Computed values

Q: What does HSEsol give for a (101) slab of Mn5V4Nb (P4/mmm, tetragonal) (11.3 Å thick film)?
A: The density of states N(E) averaged over approximately EF ± 0.2 eV is 0.319 states/eV per atom.

Task: estimate the rVV10 result for a neutral Ge vacancy (site 2 of 2) in Sc2Ge2Te5 (R3m) (36-atom cell).
Answer: density of states N(E) averaged over approximately EF ± 0.4 eV 0.306 states/eV per atom

Q: What does rMS-RPBEl give for P_C in LaCO (C2/m, monoclinic) (1 out of 8)?
A: The total magnetization of the cell is 0.999 μ_B and the maximum local spin moment is 0.198 μ_B.

Q: What does HSE03 give for Ag_Pd (13-fold site) in Pd3B (Pnma, orthorhombic) (1 out of 24)?
A: The density of states N(E) averaged over approximately EF ± 0.4 eV is 0.297 states/eV per atom.

Q: What does LDA give for As_Se (site 1 of 6) in Zn2Cd2Se3Te (Cm, monoclinic) (1 out of 12)?
A: The calculated width of the largest electronic gap close to EF is 0.221 eV and the calculated HOMO-LUMO gap is 0.000 eV.

Q: What does mBEEF give for a (100) slab of AlAg2BSe4 (I-4, tetragonal) (11.5 Å thick film)?
A: The ionization energy is 5.92 eV.

Q: What does HSE06 give for AlGa4N3As2 (P1)?
A: The heat of formation is -0.39 eV/atom.

Task: estimate the HSE06 result for the (10-10) surface of LaPt4Zn2Al (R-3m) (6.2 Å film).
Answer: calculated Eg 0.00 eV

Task: estimate the HISS result for a (010) slab of In5ZnPd6 (C2/m, monoclinic) (13.7 Å thick film) (remark: doubtful).
Answer: electron work function 4.58 eV

Task: estimate the BEEF-vdW result for Hf_Ti in ZnTi2N MAX phase (1 out of 16) (remark: doubtful: it includes the strain energy of another functional's geometry).
Answer: energy of substitution 0.24 eV

Task: estimate the PBEsol result for Al4CuTi (I4/mmm, tetragonal).
Answer: lattice constant a 6.319 Å and c 5.478 Å

Task: estimate the HSE06 result for neutral V_C in ZnHf2C (P2_1/m, monoclinic) (32-atom supercell).
Answer: density of states N(E) averaged over approximately EF ± 0.4 eV 0.361 states/eV per atom

Q: What does r²SCAN give for Zn2PCl (I-42d, tetragonal)?
A: The modulus of rigidity (Hill average) is 17.57 GPa, the modulus of elasticity (Hill average) is 47.16 GPa, the elastic stiffness c11 is 59.54 GPa, the elastic stiffness c12 is 44.45 GPa, the elastic stiffness c13 is 40.57 GPa and the elastic stiffness c33 is 80.93 GPa.

Task: estimate the PBEsol result for Ga2GeSe (I-42d, tetragonal).
Answer: modulus of rigidity (Hill average) 31.43 GPa, modulus of elasticity (Hill average) 80.03 GPa, elastic stiffness c11 86.09 GPa, elastic stiffness c12 46.71 GPa, elastic stiffness c13 43.50 GPa and elastic stiffness c33 89.77 GPa

Q: What does LDA give for Ni7Pt4Fe5 (Pmmm, orthorhombic)?
A: The density of states N(E) averaged over approximately EF ± 0.4 eV is 1.033 states/eV per atom, the spin polarization near the Fermi level is -45.46 % and the maximum local spin moment is 2.922 μ_B.

Q: What does PBEsol+DMFT give for CuNaRb2F6 (Fm-3m, cubic) (remark: doubtful: the result may have an error that comes from the set-up or the analysis)?
A: The calculated Eg is 3.50 eV.

Task: estimate the r²SCAN result for Pb substituting for Fe in CoCrFeO4 (Imma) (1 in 4) (remark: not the ground state).
Answer: lattice constant a 5.944 Å, b lattice parameter 5.979 Å, c 8.602 Å, average distance from the dopant site to its 4 nearest neighbors 2.186 Å and relative change in volume per atom 4.419 %

Q: What does r2SCAN+SOC give for the (010) surface of B5PAs2Sb2 (Imm2) (3.5 Å film) (remark: doubtful: it includes the strain energy of another functional's geometry)?
A: The surface energy is 0.98 J m⁻².

Task: estimate the rev-vdW-DF2 result for In_Sn in SnIrZr (P-62c, hexagonal) (1 out of 12) (remark: doubtful: it includes the strain energy of another functional's geometry).
Answer: energy of substitution -0.01 eV

Q: What does PBEsol give for Sb substituting for Au in NbAu2 (P6/mmm) (1 in 18)?
A: The density of states N(E) averaged over approximately EF ± 0.4 eV is 0.620 states/eV per atom.

Q: What does HSE06 give for ZnCdMg2Te4 (Cm, monoclinic)?
A: The calculated Eg is 2.35 eV.

Q: What does MACE-MPA-0 (machine-learned potential) give for the (110) surface of LaRu2AlO6 (Pmn21) (8.9 Å film)?
A: The surface energy is 1.09 J m⁻².

Task: estimate the r²SCAN result for a (010) slab of β-CdUO4 (10.6 Å thick film).
Answer: ionization energy 7.02 eV

Task: estimate the PBEsol result for Rh_In in chalcopyrite silver indium sulfide (I-42d, tetragonal) (1 out of 8) (remark: doubtful: the moment doesn't fit the electron count, so bands are partly filled on this k-mesh).
Answer: total magnetization of the cell 0.834 μ_B and maximum local spin moment 0.363 μ_B